Computed values

Q: What does r²SCAN give for SrTiO5Te (space group P-1, No. 2)?
A: The theoretical density is 4.92 g/cm³ and the E_coh is 5.41 eV per atom.

Q: What does r²SCAN+U give for Cr6Li5O12 (space group C2/c, No. 15)?
A: The theoretical density is 4.30 g/cm³, the energy relative to competing phases is 29 meV per atom and the density of states at the Fermi energy is 0.08 per eV per atom.

Task: estimate the r²SCAN result for Ga7B3 (space group Im-3).
Answer: theoretical density 5.58 g/cm³, E_coh 3.61 eV per atom and density of states at the Fermi energy 0.463 per eV per atom

Q: What does r²SCAN+rVV10 give for MnSb2Se5 (space group P21/m)?
A: The theoretical density is 5.47 g/cm³, the energy relative to competing phases is 112 meV per atom, the E_coh is 3.15 eV per atom and the density of states at the Fermi energy is 0.11 per eV per atom.

Q: What does r²SCAN give for Al4Ni3 (space group I4/mmm, No. 139)?
A: The theoretical density is 5.16 g/cm³, the E_coh is 4.67 eV per atom and the density of states at the Fermi energy is 0.35 per eV per atom.

Q: What does r²SCAN+rVV10 give for Bi2Se5 (space group P-3)?
A: The theoretical density is 6.38 g/cm³, the energy relative to competing phases is 33 meV per atom and the E_coh is 2.94 eV per atom.

Task: estimate the r²SCAN result for CuLu3O5 (space group P-3c1, No. 165).
Answer: theoretical density 9.45 g/cm³, energy relative to competing phases 121 meV per atom and E_coh 6.64 eV per atom

Task: estimate the r²SCAN+rVV10 result for Zn3As2 (space group Cmcm, No. 63) (nonmagnetic calculation).
Answer: theoretical density 5.68 g/cm³, E_coh 2.39 eV per atom and density of states at the Fermi energy 0.057 per eV per atom
As measured, Zn3As2 (tetragonal) has a density of 5.528 g/cm³.

Q: What does r²SCAN give for HgLiNaO2 (space group P4/nmm, No. 129)?
A: The theoretical density is 5.96 g/cm³, the energy relative to competing phases is 2 meV per atom and the E_coh is 3.10 eV per atom.

Q: What does r²SCAN+rVV10 give for BiBO3 (space group P6322, No. 182)?
A: The theoretical density is 6.84 g/cm³ and the E_coh is 5.44 eV per atom.

Q: What does r²SCAN+rVV10 give for V3Ti2P5 (space group C2221, No. 20)?
A: The theoretical density is 4.53 g/cm³, the energy relative to competing phases is 39 meV per atom, the E_coh is 5.29 eV per atom and the density of states at the Fermi energy is 0.38 per eV per atom.

Q: What does GGA-PBEsol give for Co2Pd14S7 (space group Fmm2)?
A: The theoretical density is 8.92 g/cm³, the energy relative to competing phases is 58 meV per atom and the density of states at the Fermi energy is 0.54 per eV per atom.

Q: What does r²SCAN give for W2B (space group I4/mcm, No. 140)?
A: The theoretical density is 17.09 g/cm³, the energy relative to competing phases is -13 meV per atom, the E_coh is 7.64 eV per atom and the density of states at the Fermi energy is 0.54 per eV per atom.
In the lab, it shows a density of 17.14 g/cm³ (γ, tetragonal).

Task: estimate the r²SCAN result for Y4B3 (space group P-3m1).
Answer: theoretical density 4.83 g/cm³, energy relative to competing phases 54 meV per atom, E_coh 5.36 eV per atom and density of states at the Fermi energy 0.39 per eV per atom

Task: estimate the r²SCAN result for Sr2AlIrS5 (space group P2/c).
Answer: theoretical density 4.25 g/cm³, energy relative to competing phases 88 meV per atom and E_coh 4.77 eV per atom

Q: What does r²SCAN give for Zn2KO2F (space group Cmc21, No. 36)?
A: The theoretical density is 4.08 g/cm³ and the E_coh is 3.64 eV per atom.

Task: estimate the r²SCAN+rVV10 result for SbTe2 (space group P-3m1).
Answer: theoretical density 6.56 g/cm³, E_coh 2.64 eV per atom and density of states at the Fermi energy 0.678 per eV per atom

Task: estimate the r²SCAN result for CoFeMn2 (space group P4/nmm, No. 129).
Answer: theoretical density 7.33 g/cm³, energy relative to competing phases 45 meV per atom, E_coh 4.09 eV per atom and density of states at the Fermi energy 0.45 per eV per atom

Q: What does r²SCAN+U give for Mo2CrBO6 (space group Pnma, No. 62)?
A: The theoretical density is 5.62 g/cm³ and the energy relative to competing phases is 83 meV per atom.

Q: What does r²SCAN+U give for SrGe2VO6 (space group Pbcn, No. 60)?
A: The theoretical density is 4.96 g/cm³ and the energy relative to competing phases is 52 meV per atom.

Task: estimate the r²SCAN result for MnNiO2 (space group P3m1, No. 156).
Answer: theoretical density 5.63 g/cm³, energy relative to competing phases 168 meV per atom and E_coh 4.83 eV per atom

Q: What does r²SCAN+rVV10 give for InCuBi2O6 (space group P21/c, No. 14)?
A: The theoretical density is 9.14 g/cm³, the energy relative to competing phases is 90 meV per atom and the E_coh is 4.15 eV per atom.

Task: estimate the r²SCAN+U result for Mn2CoZn2LiO8 (space group Cmc21, No. 36).
Answer: theoretical density 5.33 g/cm³ and energy relative to competing phases 42 meV per atom

Task: estimate the r²SCAN result for TiZnN2 (space group Cc, No. 9).
Answer: theoretical density 4.90 g/cm³, energy relative to competing phases -52 meV per atom and E_coh 4.99 eV per atom